DFT results

amorphous SiO2 with 4.1 OH/nm², band of the antisymmetric C-H stretch of CH3 bonded to C (2 modes per cell) at the reacting site after the step O-H* + SiMe3(OEt) → O-SiMe2(OEt)* + CH4, A_cell = 1.5 nm² / r2SCAN+rVV10 (remark: one small patch, and a learned potential made the glass; the product may have lower forms) / mean length of the bonds involved in the stretch 1.092 Å / bond-parallel Cartesian force constant k∥ between the two bonded atoms 30.1 eV/Å²